Calculations on KNbO3 (Amm2) (-2% uniaxial strain along [100]) with PBE yield a longest O–neighbour distance in the first coordination sphere of 1.977 Å and a mean transverse strain ε_trans of 1.031 %.
Calculations on As4SeO (Pc) (at 1 GPa) with rev-vdW-DF2 yield a longest O–neighbour distance in the first coordination sphere of 1.728 Å and a volume change of -2.601 %.
Calculations on LuAgV4O12 (P-1) (-1% biaxial strain in the (001) plane) with PBEsol yield a longest O–neighbour distance in the first coordination sphere of 2.010 Å and an ε_⊥ (normal to the (001) plane) of 0.570 %.
With PBE, we obtain for Sr2PtO2S2 (Imm2, orthorhombic) (pressurized to 9 GPa) a longest O–neighbour distance in the first coordination sphere of 2.035 Å and a volume change of -8.622 %.
Calculations on B-type scandium sesquioxide (C2/m, monoclinic) (+1.5% strain applied along the [001] axis) with PBEsol yield a longest O–neighbour distance in the first coordination sphere of 2.529 Å and a mean transverse strain ε_trans of -0.375 %.
Calculations on Si2N2O (Cmc21) (at 4 GPa) with PBEsol yield a longest O–neighbour distance in the first coordination sphere of 1.628 Å and a volume change of -3.373 %.
Calculations on WGePbO6 (P2, monoclinic) (pressurized to 2 GPa) with PBEsol yield a longest O–neighbour distance in the first coordination sphere of 1.827 Å and a volume change of -16.45 %.
Calculations on CsH2PO4 (caesium dihydrogen phosphate) (P21/m, monoclinic) ((001)-plane biaxial strain: +1.5%) with PBE yield a longest O–neighbour distance in the first coordination sphere of 1.602 Å and an ε_⊥ (normal to the (001) plane) of -1.216 %.
With PBEsol, we obtain for GaAlO3 (P21) (+0.75% uniaxial strain along [100]) a longest O–neighbour distance in the first coordination sphere of 1.899 Å and a mean transverse strain ε_trans of -0.159 %.
Calculations on TiRuIr2O8 (Cmm2, orthorhombic) (+0.8% strain applied along the [010] axis) with PBE yield a longest O–neighbour distance in the first coordination sphere of 2.047 Å and a mean transverse strain ε_trans of -0.147 %.
With PBEsol, we obtain for W2MoO9 (Cmmm) (+1.5% uniaxial strain along [001]) a longest O–neighbour distance in the first coordination sphere of 1.930 Å and a mean transverse strain ε_trans of -0.101 %.
Calculations on SrCaCo2O5 (Pmmm, orthorhombic) ((001)-plane biaxial strain: -1.6%) with PBEsol yield a longest O–neighbour distance in the first coordination sphere of 1.995 Å and an ε_⊥ (normal to the (001) plane) of 1.104 %.
Calculations on CdInAlO4 (Imma, orthorhombic) ((001)-plane biaxial strain: +2.4%) with PBE yield a longest O–neighbour distance in the first coordination sphere of 2.252 Å and an ε_⊥ (normal to the (001) plane) of -2.827 %.
With PBE, we obtain for Ga2Al2GeO8 (C2/m, monoclinic) (+2.4% strain applied along the [001] axis) a longest O–neighbour distance in the first coordination sphere of 1.971 Å and a mean transverse strain ε_trans of -0.668 %.
With PBE, we obtain for W2CO (Cc, monoclinic) (pressurized to 2 GPa) a longest O–neighbour distance in the first coordination sphere of 2.407 Å and a volume change of -0.763 %.
With PBE, we obtain for CdZnO2 (Cm, monoclinic) ((001)-plane biaxial strain: +0.75%) a longest O–neighbour distance in the first coordination sphere of 2.265 Å and an ε_⊥ (normal to the (001) plane) of -0.887 %.
With LDA, we obtain for LiInOTe (Pmm2, orthorhombic) ((001)-plane biaxial strain: +0.8%) a longest O–neighbour distance in the first coordination sphere of 2.114 Å.
Calculations on WMoO6 (P21/m, monoclinic) ((001)-plane biaxial strain: -1.5%) with PBEsol yield a longest O–neighbour distance in the first coordination sphere of 1.896 Å and an ε_⊥ (normal to the (001) plane) of 1.262 %.
Calculations on CsHSO4 (P21/c) (-1.5% biaxial strain in the (100) plane) with PBE yield a longest O–neighbour distance in the first coordination sphere of 1.547 Å and an ε_⊥ (normal to the (100) plane) of 1.510 %.
With PBE, we obtain for Ta2O5 (ditantalum pentoxide) (Pmmn, orthorhombic) ((100)-plane biaxial strain: -1%) a longest O–neighbour distance in the first coordination sphere of 2.202 Å and an ε_⊥ (normal to the (100) plane) of 0.772 %.
With PBE, we obtain for high-temperature clinoenstatite (MgSiO3) (C2/c) (+0.5% uniaxial strain along [100]) a longest O–neighbour distance in the first coordination sphere of 1.682 Å and a mean transverse strain ε_trans of -0.151 %.
With PBEsol, we obtain for MgZn3O4 (Amm2, orthorhombic) (-2.4% strain applied along the [010] axis) a longest O–neighbour distance in the first coordination sphere of 1.980 Å and a mean transverse strain ε_trans of 0.854 %.
With PBEsol, we obtain for TiO2 (titanium(IV) oxide) (Pnma, orthorhombic) ((010)-plane biaxial strain: +3%) a longest O–neighbour distance in the first coordination sphere of 2.049 Å and an ε_⊥ (normal to the (010) plane) of -2.360 %.
Calculations on W3MoO12 (Amm2, orthorhombic) (-2% strain applied along the [100] axis) with PBEsol yield a longest O–neighbour distance in the first coordination sphere of 1.895 Å and a mean transverse strain ε_trans of 0.753 %.